In2Se3 in I41/amd was studied in r2SCAN+rVV10, where its net spin moment equals 0.0 μB per atom.
Cu2SiS3 in Cmc21 was studied in HSEsol, where its theoretical E_gap equals 2.4 eV. When Cu2SiS3 (phase not stated) is measured, the band gap is 2.56 eV.